DFT results

formula	symmetry	system	method	ionisation energy [eV]
Ca2NBr	R-3m	(10-14) surface	DFT-r2SCAN	3.8
LiOH·H2O	C2221	(110) surface	r2SCAN+rVV10	6.6
(1 0 0) orthorhombic BCCa2N surface	Cmcm	-	DFT-r2SCAN	3.5
(1 1 0) tetragonal HfLi2NiO4 surface	P4122	-	r2SCAN+U	5.4
(0001) trigonal Bi2Gd4O9 surface	P-3m1	-	DFT-r2SCAN	7.1
Sr3Cd2As2Se2	Pnnm	(100) surface	r2SCAN+rVV10	3.8
CsBi2CuSe4	Cmc21	(130) surface	r2SCAN+rVV10	4.3
monoclinic ScOF (scandium oxyfluoride)	C2/m	(1 0 0) facet	r2SCAN+rVV10	7.9
(0 0 1) monoclinic Ga2InTe3 surface	C2/m	-	r2SCAN+rVV10	5.2
(0 1 0) orthorhombic Ca2Ga2LaO8Y surface	Pmc21	-	DFT-r2SCAN	4.6
YZr2O5Cl	P21/c	(100) surface	r2SCAN+rVV10	6.8